Hf-site Ta in CaY2HfAs4 (P2/m) (substituted fraction x = 1/4) was studied in DFT-PBEsol, where its substitution energy equals 1.78 eV. Within PET-OMat-S (machine-learned potential), TaW2Mo (F-43m) is found to have a Voigt–Reuss–Hill shear modulus of 105.4 GPa, an isotropic Young's modulus in the Voigt–Reuss–Hill (VRH) scheme of 278.6 GPa, an elastic stiffness c11 of 419.8 GPa, an elastic stiffness c12 of 179.5 GPa, an elastic stiffness c44 of 96.59 GPa and a Poisson's ratio (Voigt–Reuss–Hill average) of 0.321. a (10-11)-oriented Ta6V7 surface (R-3m) (4.3 Å thick layer) was studied in PET-OMat-S (machine-learned potential), where its E_surf equals 2.66 J/m2. Within DFT (r2SCAN), a neutral Se-on-Te antisite in a sheet of Mo2Se3Te (36-site supercell) (remark: doubtful) is found to have a CBM depth below vacuum of 4.24 eV.